First-principles data

According to ωB97M-V//r2SCAN+rVV10, the reaction Al(NMe2)* + F* + Ga(NMe2)3(g) → Al(NMe2)2* + GaF(NMe2)2(g) at a top Al atom (originally bonded to 5 F) on AlF$_3$ in the amorphous phase (1.39 nm² cell) (remark: not checked against measurements; one site of one small amorphous model) has a ΔE$_{rxn}$ for the ligand-uptake step of -0.08 eV. At the rev-vdW-DF2//r2SCAN+rVV10 level, the reaction Ni* + N2H4(g) → Ni(N2H4)* at a top Ni atom (originally bonded to 5 Cl) on (10$\bar{1}$4) NiCl$_2$ (1.44 nm² cell) (remark: not checked against measurements) shows a ΔE$_{rxn}$ for the ligand-uptake step of -1.30 eV.